Formula  Space group  Case  Functional  Remark  Result
TiHfNbC3  P3m1  N substituting for C (next to 3 Hf and 3 Nb), 8.33% N  DFT (PBE)  -  mean density of states in a window of roughly ±0.4 eV centred on EF 0.253 states/eV per atom
Ti4Hf2C3N3  Cm  -  DFT-LDA  -  mean density of states in a window of roughly ±0.4 eV centred on EF 0.310 states/eV per atom
MoWNbSi6  Fmm2  neutral interstitial O (O_{i}), supercell of 27 atoms  DFT (PBE)  -  mean density of states in a window of roughly ±0.4 eV centred on EF 0.239 states/eV per atom
Sn2GeBi3Sb3Se12  -  sheet  DFT (PBEsol)  -  mean density of states in a window of roughly ±0.4 eV centred on EF 0.163 states/eV per atom
Ni2CoSi6  P-3m1  Si-site In (In_{Si}) (next to 4 Ni), 16.7% In substitution  r2SCAN meta-GGA  -  mean density of states in a window of roughly ±0.4 eV centred on EF 0.245 states/eV per atom
L10 ZnNi  -  neutral Zn-on-Ni antisite defect (Zn_{Ni}), supercell of 32 atoms  r²SCAN+rVV10  -  mean density of states in a window of roughly ±0.4 eV centred on EF 0.353 states/eV per atom
InGa3N4  Pm-3m  -  r²SCAN+D4  doubtful  mean density of states in a window of roughly ±0.4 eV centred on EF 0.040 states/eV per atom
lacunar spinel Nb4GaSe8  -  neutral Nb monovacancy (V_{Nb}), supercell of 26 atoms  DFT-LDA  -  mean density of states in a window of roughly ±0.4 eV centred on EF 0.539 states/eV per atom
CuZnO2  P3m1  neutral Li interstitial, 36-atom cell  PBE+U  -  mean density of states in a window of roughly ±0.4 eV centred on EF 0.473 states/eV per atom
anti-NiAs-type NbN  -  neutral native N interstitial (N_{i}), supercell of 36 atoms  r2SCAN meta-GGA  -  mean density of states in a window of roughly ±0.4 eV centred on EF 0.177 states/eV per atom
Al2Ni2CoTi  Amm2  neutral Ni monovacancy (V_{Ni}) (next to 6 Al, 2 Co, 4 Ni and 2 Ti), supercell of 24 atoms  DFT (PBEsol)  -  mean density of states in a window of roughly ±0.4 eV centred on EF 0.640 states/eV per atom
L12 AgAu3  Pm-3m  -  r²SCAN+rVV10  -  mean density of states in a window of roughly ±0.4 eV centred on EF 0.259 states/eV per atom; G_VRH 27.50 GPa; Young's modulus (Voigt–Reuss–Hill average) 77.86 GPa; enthalpy of mixing ΔH_mix with respect to pure Fm-3m silver and Fm-3m gold -57.64 meV per atom
Ir7Sc4Si6  Im-3m  Si-site Ge (Ge_{Si}), site fraction 1/12  DFT (PBE)  -  mean density of states in a window of roughly ±0.4 eV centred on EF 0.419 states/eV per atom
NbSSe  Pm  -  r²SCAN+D3(BJ)  doubtful  mean density of states in a window of roughly ±0.4 eV centred on EF 0.584 states/eV per atom
Si4Ge3C  P-43m  -  DFT (PBE)  -  mean density of states in a window of roughly ±0.4 eV centred on EF 0.094 states/eV per atom; G_VRH 65.35 GPa; Young's modulus (Voigt–Reuss–Hill average) 158.4 GPa; alloy formation enthalpy from the F-43m parent compounds SiGe and SiC 268.3 meV per atom; Poisson's ratio from the Hill-averaged bulk and shear moduli 0.212; Vickers hardness HV from an empirical formula 9.868 GPa
6R-TaS2  -  -  optB88-vdW  -  mean density of states in a window of roughly ±0.4 eV centred on EF 0.524 states/eV per atom